Computed values

Formula	Case	Theory	Remark	log10 of the reactive sticking probability at 300 °C, assuming no blocking by the layer
elementary step CH3CH(CH3)OH* → CH3CH(CH2)OH* + H* on CH3-covered Ru(0001) with 5.9 preadsorbed CH3 per nm²	surface cell area 1.02 nm²	harmonic transition-state theory on rev-vdW-DF2	this method missed its lab check on clean surfaces' barriers; any barrier to entering the layer is left out; may be too fast, as any rise to the separated fragments isn't counted	-6.8
surface reaction CH3CH2I* → C2H5* + I* over Rh(111) in the presence of 1.9 adsorbed acac groups per nm²	1.57 nm² cell, acac: acetylacetonate	harmonic transition-state theory on RPBE//rev-vdW-DF2	any barrier to entering the layer is left out	-11.2